Simulation summary

With LAK ΔSCF on r²SCAN geometries, we obtain for an O atom (neighbours Ga at 1.88 Å (which has 4 O), In at 2.10 Å (6 O), Zn at 2.22 Å (5 O), In at 2.36 Å (5 O); 2.82 Å from the defect) at an O vacancy (charge +2; the missing O was bonded to 1 In, 1 Ga and 2 Zn; nearest metals In at 2.3 Å, Zn at 2.4 Å, Zn at 2.5 Å, Ga at 2.8 Å and Zn at 3.4 Å) in InGaZnO$_{4}$ (amorphous, low density, 5.24 g/cm³) (remark: not checked against measurements; a learned potential made the glass; without the cell's charged background, about 0.2 eV higher per unit of positive charge) an O 1s XPS binding energy shift vs. the mean over O atoms in the defect-free film of 0.31 eV.
With PBEsol ΔSCF on r²SCAN+rVV10 geometries, we obtain for an O atom (in C8H12HfNO2; bonded to C and Hf; accepting an H bond from O; one of 2 alike) of the adsorbed product of the step O-Hf(C5H5)(NMe2)2* + HCOOH → O-Hf(C5H5)(NMe2)(O2CH)* + HNMe2 (earlier: HfCp(NMe2)3 binds at O-H and loses NMe2 as HNMe2) on (101) face of alpha-cristobalite SiO$_{2}$ carrying 4.9 hydroxyls per square nanometre as single silanols (coverage 0.61 per nm²) (remark: not checked against measurements; the product may have lower forms) an O 1s binding energy shift relative to O bonded to C in gas-phase HCOOH of -0.92 eV.